Computed values

| Compound | Symmetry | System | Functional | Remark | Electron effective mass [m₀] |
|---|---|---|---|---|---|
| CuAlI3Br | Cm | - | PBE+D3(BJ) | - | 0.65 |
| SnF4 | I4/mmm | -1.6% biaxial strain in the (001) plane | rev-vdW-DF2 | - | 0.57 |
| ScIn2GaN4 | P3m1 | (0001)-plane biaxial strain: -2.4% | PBE | - | 0.15 |
| Ga5AlP3As3 | Pmm2 | +2% uniaxial strain along [001] | PBEsol | doubtful | 0.16 |
| ScYN2 | P3m1 | - | revPBE | - | 0.75 |
| BiF3 | Pnma | -4.5% biaxial strain in the (001) plane | PBE | doubtful | 1.10 |
| Hf3SSe5 | R3 | +0.5% biaxial strain in the (0001) plane | LDA | - | 0.47 |
| In8Se5S3 | Cm | - | r²SCAN+rVV10 | - | 0.14 |